Calculated properties

We ran MACE-MPA-0 (machine-learned potential) on trigonal Zn<sub>6</sub>Te<sub>5</sub>Se (P31m, No. 157) (remark: without LO-TO splitting) and found that its highest zone-center phonon frequency is 185 cm-1. We ran PW91 on tetragonal SiGe (I-4m2, No. 119) and found that its volume is 22 Å³/atom. When a nanosheet of lead oxide (PbO) (-1.5% uniaxial strain in its plane, at right angles to a shortest lattice vector) is calculated with HSE06@PBE, the calculated band gap is 3.5 eV. When tetragonal intermetallic In<sub>2</sub>Al (I4/mmm, No. 139) is calculated with DFT (PBE) (remark: doubtful), the mean Fermi velocity is 10.13 10⁵ m/s. When orthorhombic Zn<sub>6</sub>Cd<sub>2</sub>SeS<sub>5</sub>Te<sub>2</sub> (Cmm2, No. 35) (+2% biaxial strain in the (001) plane, other dimensions held) is calculated with PET-OMAD-S (machine-learned potential), the energy relative to the unstrained cell is 7.478 meV/atom and the mean in-plane stress, positive in tension is 2.492 GPa. When monoclinic ZnSiN<sub>2</sub> (P2<sub>1</sub>/c, No. 14) is calculated with PBE+D3, the calculated band gap is 3.0 eV. We ran PBE+U on trigonal strontium niobium vanadium oxide (Sr<sub>3</sub>Nb<sub>2</sub>VO<sub>9</sub>) (P-3m1, No. 164) and found that its volume is 13 Å³/atom. We ran PET-OMAD-S+D3(BJ) (machine-learned potential) on rhombohedral magnesium zinc oxide (Mg<sub>3</sub>Zn<sub>2</sub>O<sub>5</sub>) (R-3m, No. 166) (at 8 GPa) and found that its volume is 9 Å³/atom. When orthorhombic lead strontium hafnium oxide (PbSrHf<sub>2</sub>O<sub>6</sub>) (Pmm2, No. 25) is calculated with mBJ, the calculated smallest direct gap is 4.430 eV. When trigonal lanthanum bismuth aluminum oxide (LaBiAl<sub>2</sub>O<sub>6</sub>) (P-3m1, No. 164) is calculated with HSE06@PBE, the calculated band gap is 3.2 eV. When Ti2IrCu (P4/mmm) is calculated with DFT (PBEsol), the volume is 14 Å³/atom. When orthorhombic sodium zinc vanadium fluoride (Na<sub>2</sub>ZnVF<sub>7</sub>) (Imma, No. 74) is calculated with DFT (r2SCAN), the largest spin moment on one atom is 1.860 μB. We ran MACE-MPA-0 (machine-learned potential) on Ga2AlPAs2 (P3m1) and found that its elastic constant C44 is 33.42 GPa. We ran DFT (r2SCAN) on AlB3N4 (P-4m2) (+1.5% biaxial strain in the (110) plane) and found that its mean electron effective mass is 0.46 m_e. When monoclinic intermetallic FePtNi<sub>2</sub> (P2/m, No. 10) is calculated with EAM (force field), the shear modulus (Hill average) is 58.79 GPa, the Young's modulus (Hill average) is 159.9 GPa, the Poisson's ratio (Hill average) is 0.360, the longitudinal speed of sound in a polycrystal is 4.512 km/s, the transverse speed of sound in a polycrystal is 2.112 km/s and the elastic Debye temperature is 312.7 K. We ran hybrid DFT (HSE06) on rhombohedral yttrium aluminum nitride (Y<sub>3</sub>AlN<sub>4</sub>) (R-3m, No. 166) (on the lattice of Y3ScN4) and found that its calculated smallest direct gap is 2.283 eV. When HfV3N4 (Pm-3m) is calculated with DFT (PBEsol), the bulk modulus is 313 GPa. We ran mBJ on GeSb2Se4 (I-4m2) (at 1 GPa) and found that its calculated band gap is 0.0 eV. When orthorhombic perovskite TiBaO<sub>3</sub> is calculated with hybrid DFT (HSE06), the calculated band gap is 3.8 eV. As measured, TiBaO3 (tetragonal, P4mm) has a band gap of 3.3 eV. When trigonal Mo<sub>2</sub>Nb<sub>2</sub>S<sub>3</sub>Se<sub>5</sub> (P3m1, No. 156) is calculated with GFN1-xTB (tight binding) (remark: without LO-TO splitting), the highest zone-center phonon frequency is 356 cm-1. We ran HSE06@PBE on Pb2SbNbO6 (Amm2) (+2.4% biaxial strain in the (001) plane) and found that its calculated smallest direct gap is 1.805 eV. We ran DFT (r2SCAN) on tetragonal HgBaAsF (P4/nmm, No. 129) and found that its density is 7.658 g/cm³, its mean distance to the nearest neighbour is 2.742 Å, its lattice constant a is 4.485 Å and its mean distance from the Hg site to its 8 nearest neighbours is 2.996 Å. We ran DFT (PBEsol) on hexagonal thallium selenide (TlSe) (P6<sub>3</sub>/mmc, No. 194) (+1% biaxial strain in the (0001) plane) and found that its density of states within about 0.2 eV of the Fermi level is 0.525 states/eV per atom and its mean Fermi velocity is 5.564 10⁵ m/s. When orthorhombic hafnium titanium oxide (Hf<sub>3</sub>TiO<sub>8</sub>) (Amm2, No. 38) is calculated with hybrid DFT (HSE06), the calculated smallest direct gap is 4.485 eV. We ran DFT (PBEsol) on Li2PbHfSe4 (Pmm2) (at 1 GPa) (remark: doubtful) and found that its hole mass (harmonic mean over directions) is 0.431 m_e. When HfWO5 (Pmm2) (+2% biaxial strain in the (001) plane) is calculated with TPSS, the mean electron effective mass is 0.79 m_e. When PbZn3Se2Te2 (Cm) is calculated with DFT (PBEsol), the hole mass (harmonic mean over directions) is 0.568 m_e. We ran DFT (PBE) on Si5GeN8 (Pm) (+1.5% biaxial strain in the (001) plane, other dimensions held) and found that its mean electron effective mass is 0.44 m_e. We ran PET-MAD-S 1.6 (machine-learned potential) on trigonal intermetallic Au<sub>5</sub>Pd<sub>3</sub>Sn<sub>8</sub> (P-3m1, No. 164) (+0.75% biaxial strain in the (0001) plane) and found that its volume is 22 Å³/atom. We ran PET-MAD-S 1.6+D3(BJ) (machine-learned potential) on Rb2Ca2Cl5Br (Cmmm) and found that its lowest optical phonon at the zone centre (negative if imaginary) is -73.98 cm⁻¹. When tetragonal Pb<sub>4</sub>SnSSe<sub>4</sub> (I4mm, No. 107) (+1% uniaxial strain along [100]) is calculated with DFT-LDA, the calculated band gap is 0.0 eV. When tetragonal hafnium tantalum oxide (HfTa<sub>3</sub>O<sub>8</sub>) (P-4m2, No. 115) (on the lattice of HfZr3O8) is calculated with DFT (PBEsol), the calculated band gap is 0.0 eV.